DFT results

A Zn atom (bonded to 3 O; to 4 O without the defect; 3.09 Å from the defect) at an O vacancy (charge +2; the missing O was bonded to 1 In, 1 Ga and 1 Zn; nearest metals In at 1.8 Å, Zn at 2.1 Å, Ga at 2.5 Å, Zn at 2.8 Å and Zn at 3.1 Å) in amorphous InGaZnO4 of low density (5.24 g/cm³) was studied in DFT-r2SCAN (remark: not checked against measurements; a learned potential made the glass; includes a lasting rearrangement of the glass; without the cell's charged background, about 0.2 eV higher per unit of positive charge; with the core hole its sign may differ), where its initial-state zinc 1s core-electron binding energy minus its mean value in the film without defects equals 0.46 eV and its Zn 1s BE shift (initial state only, same atom, defective minus pristine) equals 0.47 eV.